non-crystalline Ga2O3, O atom (bonded to 3 Ga; 2.81 Å from the defect) at an O vacancy holding one H (charge +1; as H on metal; the missing O was bonded to 3 Ga; nearest metals Ga at 1.9 Å, Ga at 1.9 Å, Ga at 2.2 Å, Ga at 3.2 Å and Ga at 3.4 Å); r²SCAN (remark: not checked against measurements; a learned potential made the glass; without the cell's charged background, about 0.2 eV higher per unit of positive charge; with the core hole its sign may differ); O 1s XPS binding energy shift (initial-state approximation) referenced to the mean of all O sites in the defect-free film: 0.36 eV; initial-state O 1s core-level shift (CLS) from the same atom's binding energy in the pristine structure: 0.34 eV
Pb2ZrTiO6 (PZT 50/50) (R3m, no. 160), Ag in an interstitial position; r²SCAN with HSE06 band edges (remark: a lower state may be missing; a charge may not be stable; such peaks were too low in GaN); peak emission energy Eem for electron capture at charge +2 (if radiative): 1.77 eV